DFT results

B2GP-PLYP-D3(BJ)//ωB97X-D3(BJ) run on the gas-phase dissociative electron attachment e⁻ + CoCl2(NHMe2) → CoCl(NHMe2)⁻ (as loosely held pieces) + Cl (remark: not checked against measurements) finished: Eth (thermochemical, 0 K) = 3.93 eV
ωB97M-V//ωB97X-D3(BJ) run on gas-phase dissociative electron attachment e⁻ + TaF5(NMe3) → TaF4(NMe3)⁻ (as loosely held pieces) + F (remark: not checked against measurements) finished: Eth (thermochemical, 0 K) = 5.30 eV
B2GP-PLYP-D3(BJ)//ωB97X-D3(BJ) run on gas-phase ion-pair process e⁻ + ZrCl(NH2) → ZrCl⁺ + NH2⁻ + e⁻ (remark: not checked against measurements; a ground state's spin is unsure) finished: Eth (thermochemical, 0 K) = 10.35 eV
B2GP-PLYP-D3(BJ)//ωB97X-D3(BJ) run on gas-phase dissociative attachment (e + BF3(NH3) → NH3 + BF3⁻) (remark: not checked against measurements) finished: Eth (thermochemical, 0 K) = 1.41 eV
CCSD(T)//ωB97X-D3(BJ) run on the gas-phase dissociative electron attachment e⁻ + C2F3 → CF2 + CF⁻, parent molecule: trifluorovinyl radical (remark: not checked against measurements) finished: Eth (thermochemical, 0 K) = 2.27 eV
r2SCAN-D4//ωB97X-D3(BJ) run on the gas-phase dissociative ionization e⁻ + H2CN → CH2⁺ + N + 2 e⁻, parent molecule: methaniminyl radical (remark: not checked against measurements) finished: Eth (thermochemical, 0 K) = 16.84 eV
PBE0-D3(BJ)//ωB97X-D3(BJ) run on the gas-phase dissociative ionization e⁻ + SnBr3I → SnBr3⁺ + I + 2 e⁻ (remark: not checked against measurements) finished: Eth (thermochemical, 0 K) = 10.59 eV
ωB97M-V//ωB97X-D3(BJ) run on gas-phase dissociative ionization e⁻ + MoO(NMe2) → Mo(NMe2) + O⁺ + 2 e⁻ (remark: not checked against measurements) finished: Eth (thermochemical, 0 K) = 20.34 eV
r2SCAN-D4//ωB97X-D3(BJ) run on gas-phase dissociative ionization e⁻ + SiMe3(NMe2) → SiMe2(NMe2) + CH3⁺ + 2 e⁻ (remark: not checked against measurements) finished: Eth (thermochemical, 0 K) = 13.67 eV
B2GP-PLYP-D3(BJ)//ωB97X-D3(BJ) run on gas-phase ion-pair formation e⁻ + HfBr(NMe2)3 → Hf(NMe2)3⁺ + Br⁻ + e⁻ (remark: not checked against measurements) finished: Eth (thermochemical, 0 K) = 7.06 eV
PBE0-D3(BJ)//ωB97X-D3(BJ) run on gas-phase ion-pair formation e⁻ + Mo(acac)2 → Mo(acac)⁺ + acac⁻ + e⁻, acac: acetylacetonato (remark: not checked against measurements) finished: Eth (thermochemical, 0 K) = 8.08 eV
B2GP-PLYP-D3(BJ)//ωB97X-D3(BJ) run on the gas-phase ion-pair formation e⁻ + CoFCl2 → CoCl2⁺ + F⁻ + e⁻ (remark: not checked against measurements) finished: Eth (thermochemical, 0 K) = 9.90 eV